According to ωB97M-V//PBE0-D3(BJ), the gas-phase reaction Al(N(CH3)2)2(Me-amd) → Al(N(CH3)2)(Me-amd) + N(CH3)2 (Me-amd: N,N'-dimethylacetamidinate) (remark: not checked against measurements) has a reaction enthalpy at 298 K of 405.9 kJ/mol.

At the PBEsol at r2SCAN's lattice level, a complex of a C substitutional and an interstitial N atom in Si-I (charge -1, Cs symmetry, local vibrational mode: the 2nd highest of 5) shows a harmonic frequency calculated in the 64-atom host supercell with one k-point of 722 cm^-1.

According to RPBE//r2SCAN+rVV10, the reaction Hf* + SnCl4(g) → [1 Sn in Hf's place]* + HfCl4(g) at a top Hf atom (originally bonded to 6 O) on bare m-HfO$_{2}$($\bar{1}$11) surface (1.31 nm² cell) (remark: not checked against measurements) has a ΔE$_{conv}$ of 1.67 eV.

At the r2SCAN+rVV10 level, the reaction RuO4 → RuO4* (between the inhibitors) at a full inhibitor layer of ethanethiol (bound by EtSH → C2H5S* + ½ H2; 6.3 per nm²) on bare Ru(0001) (1.57 nm² cell) (remark: not checked against measurements; the adsorbed precursor is ionized, so this holds only at about one per cell; the inhibitors move aside, over an unknown barrier; the top may be a constrained point on the way into the layer) shows an activation energy from the adsorbed state of 1.02 eV.

According to non-spin-polarized r2SCAN+rVV10//rev-vdW-DF2, CH$_{3}$CHCHC* decomposition to CH$_{2}$CHCHC* + H* on IrAl(110) (remark: the same calculation in rev-vdW-DF2 missed its lab check; these minima needn't be the lowest) has an E$_{TS}$ − E$_{min}$, with min the local minimum just before the transition state of 0.568 eV and an intrinsic reverse barrier from the local minimum adjoining the transition state on the product side of 0.684 eV.

At the optB88-vdW//r2SCAN+rVV10 level, the reaction O-H* + MoOF4 → O-MoF4(OH)* on hydroxylated monoclinic ZrO$_{2}$($\bar{1}$11) with 4.5 bridging OH nm⁻² (1.33 nm² cell) (remark: not checked against measurements; other bonds change too) shows a reaction energy with the products still adsorbed, referenced to the separated reactants of -2.42 eV.

At the LAK + Boltzmann transport level, Si-terminated fluorite CoSi2(111) roughened by 0.25 monolayer of its own atoms on random lattice sites (mean of 2 samples, cut with its top layer 0.77 Å above the next (Co) layer, 147 Å² surface cell) (remark: the same calculation in r2SCAN missed its lab check on pure metals) shows a non-specularity 1 − p of electron scattering (0 if specular) of 0.812 and a surface-scattering contribution to the resistivity–thickness product per surface, thick-film limit of 15.47 μΩ cm nm.

At the PBEsol on HSE06 geometries level, the mean line of the regular O atoms inside the amorphous SiO2 on the channel's upper face in a stack of lanthanum-doped HfO$_{2}$/SiO$_{2}$ on (001) silicon (remark: one small model of the interface) shows a site-to-site standard deviation of the initial-state O 1s binding energy shift of 0.16 eV.